Crystal, System, Functional, Remark, Bond dissociation energy D_0 [eV]
dissociation of SiHClBr2 into SiClBr2 and H in the gas phase, -, PBE0-D3(BJ)//ωB97X-D3(BJ), not checked against measurements, 3.57
gas-phase dissociation Hacac → acac + H, "parent molecule: acetylacetone (enol), acac: the neutral radical of the acetylacetonato ligand", ωB97M-V//ωB97X-D3(BJ), not checked against measurements, 4.04
reaction TaCl(g) → Ta(g) + Cl(g), -, ωB97M-V//ωB97X-D3(BJ), not checked against measurements; a ground state's spin is unsure; an atom's spin-orbit lowering may be too small, 4.28
Mo(CO)2 + NH3 dissociation channel of the isolated Mo(CO)2(NH3) molecule, -, r2SCAN-D4//ωB97X-D3(BJ), not checked against measurements; a ground state's spin is unsure, 1.21
the gas-phase dissociation SiF3(acac) → SiF2(acac) + F, acac: acetylacetonato, r2SCAN-D4//ωB97X-D3(BJ), not checked against measurements, 4.99
the gas-phase dissociation PdCp(allyl) → PdCp + allyl, -, r2SCAN-D4//ωB97X-D3(BJ), not checked against measurements; a structure keeps a stray imaginary mode, 3.10
the gas-phase dissociation TaO(OMe)2 → TaO(OMe) + OCH3, -, PBE0-D3(BJ)//ωB97X-D3(BJ), not checked against measurements, 4.92
Pt(OAc) + OAc dissociation channel of the isolated Pt(OAc)2 molecule, -, ωB97M-V//ωB97X-D3(BJ), not checked against measurements, 4.76
the gas-phase dissociation GaCl3(OH2) → GaCl2(OH2) + Cl, -, CCSD(T)//ωB97X-D3(BJ), not checked against measurements, 4.38
gas-phase dissociation i-C3F7OCH3 → CH3OC(CF3)2 + F, parent molecule: heptafluoroisopropyl methyl ether, PBE0-D3(BJ)//ωB97X-D3(BJ), not checked against measurements, 4.53
(CF3)2CFCO + CF3 dissociation channel of the isolated C5F10O molecule, parent molecule: perfluoro(3-methyl-2-butanone), ωB97M-V//ωB97X-D3(BJ), not checked against measurements, 3.51
dissociation of MoOCl(OH) into MoO(OH) and Cl in the gas phase, -, ωB97M-V//ωB97X-D3(BJ), not checked against measurements, 4.35
W(CO) + NO dissociation channel of the isolated W(CO)(NO) molecule, -, CCSD(T)//ωB97X-D3(BJ), not checked against measurements; a large triples correction; spin-contaminated; a ground state's spin is unsure, 3.56
the gas-phase dissociation Zr(OEt)4 → Zr(OEt)3 + OEt, -, r2SCAN-D4//ωB97X-D3(BJ), not checked against measurements; a structure keeps a stray imaginary mode, 4.58
dissociation of AlH2Br into AlHBr and H in the gas phase, -, r2SCAN-D4//ωB97X-D3(BJ), not checked against measurements, 3.35
gas-phase dissociation PH2(NHtBu) → PH(NHtBu) + H, -, ωB97M-V//ωB97X-D3(BJ), not checked against measurements, 3.19
dissociation of HfCl2Br into HfCl2 and Br in the gas phase, -, B2GP-PLYP-D3(BJ)//ωB97X-D3(BJ), not checked against measurements; spin-contaminated, 4.56
dissociation of MoBr(CO)4 into Mo(CO)4 and Br in the gas phase, -, PBE0-D3(BJ)//ωB97X-D3(BJ), not checked against measurements, 2.54
the gas-phase dissociation RhCp(CO)(CNMe) → RhCp(CO) + CNMe, CNMe: methyl isocyanide, r2SCAN-D4//ωB97X-D3(BJ), not checked against measurements; a ground state's spin is unsure, 2.60
gas-phase dissociation GaMe(hfac) → Ga(hfac) + CH3, hfac: hexafluoroacetylacetonato, B2GP-PLYP-D3(BJ)//ωB97X-D3(BJ), not checked against measurements, 1.32
NCC + CH dissociation channel of the isolated HC3N molecule, parent molecule: cyanoacetylene, ωB97M-V//ωB97X-D3(BJ), not checked against measurements, 9.14
gas-phase dissociation PPhCl2 → PCl2 + Ph, -, ωB97M-V//ωB97X-D3(BJ), not checked against measurements, 3.45
the gas-phase dissociation RuClBr2 → RuBr2 + Cl, -, CCSD(T)//ωB97X-D3(BJ), not checked against measurements, 2.47
dissociation of ZrOBr into ZrO and Br in the gas phase, -, CCSD(T)//ωB97X-D3(BJ), not checked against measurements; some of this molecule's thresholds have a large triples correction; a ground state's spin is unsure, 4.07